rhombohedral elemental bismuth by LDA -> density of states within about 0.2 eV of the Fermi level 0.082 states/eV per atom
L10 PtZn [P4/mmm] by RPBE -> density of states within about 0.2 eV of the Fermi level 0.227 states/eV per atom, mean Fermi velocity 11.20 10⁵ m/s, shear modulus (Hill average) 60.66 GPa, Young's modulus (Hill average) 161.7 GPa, elastic constant C11 271.3 GPa, elastic constant C12 86.75 GPa
CrO<sub>4</sub>Pb [Cmmm] by PBE -> density of states within about 0.2 eV of the Fermi level 0.406 states/eV per atom, spin polarisation near the Fermi level 97.09 %, largest spin moment on one atom 1.827 μB
AsNbP<sub>3</sub>W [Cm], under biaxial strain of +1.2% in the (001) plane by rev-vdW-DF2 -> density of states within about 0.2 eV of the Fermi level 0.462 states/eV per atom, energy relative to the unstrained cell 4.001 meV/atom, mean in-plane stress, positive in tension 2.935 GPa
CuTi [P-6m2] by PBEsol -> density of states within about 0.2 eV of the Fermi level 1.080 states/eV per atom, mean Fermi velocity 2.854 10⁵ m/s
Ti2HfCN2 [P3m1], -3% biaxial strain in the (11-20) plane by PBE -> density of states within about 0.2 eV of the Fermi level 0.332 states/eV per atom, energy relative to the unstrained cell 35.14 meV/atom, mean in-plane stress, positive in tension -18.58 GPa
rock-salt zirconium monocarbide by PBEsol -> density of states within about 0.2 eV of the Fermi level 0.153 states/eV per atom, mean Fermi velocity 5.618 10⁵ m/s
GeNi<sub>3</sub>Si [Cmcm], applied [001]–[100] shear of +1.5% by LDA -> density of states within about 0.2 eV of the Fermi level 0.402 states/eV per atom